compound & symmetry & case & theory & calculated band-gap energy [eV] \\
\hline
Pt3PdGe4 & Pm, #6 & on the lattice of Pt3NiGe4 & DFT (LDA) & 0.00 \\
Hf8CoPd3 & P4/mmm & - & DFT-r2SCAN & 0.00 \\
BaSr4SnS6 & C2/m & - & WC & 1.93 \\
Cr2SnC & R3m, #160 & - & DFT-HSE06 & 0.00 \\
Rb2NaCoH6 & P-3m1, #164 & +2.4% shear strain between [0001] and [1-100] & DD-r2SCANH & 6.14 \\
SrLaF5 & C2/c, #15 & on the lattice of SrYF5 & DFT-r2SCAN & 7.73 \\
Ge4SeTe3 & Pmc2_1, #26 & -1.5% biaxial strain in the (001) plane & GLLB-SC & 0.49 \\
ScMnSi & Pnma, #62 & - & DFT-HSE06 & 0.00 \\